1. KHgS (001) surface (#12), thickness t = 14.2 Å: PBE0@PBE calculated smallest direct gap 2.587 eV
2. BiSbSeTe2 (Cm), sheet, 1 layer: r2SCAN+D4 calculated smallest direct gap 1.069 eV
3. BaCdO2 (001) surface (#62), thickness t = 6.0 Å: optB88-vdW calculated smallest direct gap 1.873 eV
4. K2CdGeSe4 (100) surface (#121), thickness t = 11.9 Å: DFT-HSE06 calculated smallest direct gap 2.985 eV
5. In4S2Se3Te (#6), freestanding sheet, N = 2 layers: HSE06+D3 calculated smallest direct gap 0.895 eV
6. Cs2BaCd2O4 (010) surface (#12), thickness t = 4.0 Å: DFT-PBEsol calculated smallest direct gap 1.789 eV
7. Rb2CdO2 (#60): DFT-HSE06 calculated smallest direct gap 2.587 eV
8. Cd3Zn2S3Se2 (100) surface (#44), thickness t = 6.0 Å: DFT-r2SCAN calculated smallest direct gap 1.869 eV
9. ScInS3 (#11): HSEsol calculated smallest direct gap 2.834 eV, hole mass (harmonic mean over directions) 0.689 m_e
10. Cd3Zn2SeTe4 (100) surface (#44), thickness t = 8.8 Å: DFT-HSE06 calculated smallest direct gap 2.216 eV
11. potassium tribromide (11-20) surface (#166), thickness t = 10.6 Å: HISS calculated smallest direct gap 3.700 eV
12. BaCu2Sb2Se6 (010) surface (#2), thickness t = 20.4 Å: DFT-HSE06 calculated smallest direct gap 1.336 eV
13. CsYCdBr6 (11-20) surface (#149), thickness t = 10.7 Å: DFT-PBEsol calculated smallest direct gap 3.220 eV
14. indium phosphide (100) surface (#136), thickness t = 10.8 Å: OFR2 calculated smallest direct gap 1.221 eV [experiment: bulk InP (cubic (-43m), F-43m): band gap = 1.35 eV]
15. CdZn4O5 (#82): HSE03 calculated smallest direct gap 1.761 eV, hole mass (harmonic mean over directions) 0.573 m_e
16. Mg3V2O8 (R-3m): HSEsol calculated smallest direct gap 5.113 eV [experiment: Mg3V2O8 (Cmce): optical gap = 3.85 eV (fundamental absorption boundary, optical absorption)]
17. InGa2Sb3 (110) surface (#36), thickness t = 8.6 Å: DFT (LDA) calculated smallest direct gap 1.169 eV
18. In3AlO6 (11-20) surface (#187), thickness t = 5.1 Å: DFT-PBEsol calculated smallest direct gap 1.143 eV
19. Li2BrI (Cm), (010) surface, 6.5 Å film: DFT-HSE06 calculated smallest direct gap 5.485 eV
20. Li2CaBr4 (010) surface (#12), thickness t = 8.5 Å: DFT-HSE06 calculated smallest direct gap 5.385 eV
21. HfPt2S6 (R-3), sheet, 2 layers: rVV10 calculated smallest direct gap 1.361 eV
22. scandium dioxide (#12): GW (G0W0 from PBE) calculated smallest direct gap 5.672 eV
23. Cs2PdI2Cl4 (100) surface (#139), thickness t = 12.1 Å: HISS calculated smallest direct gap 2.410 eV
24. double perovskite La2ZnPtO6 (010) surface, thickness t = 8.6 Å: vdW-DF calculated smallest direct gap 0.443 eV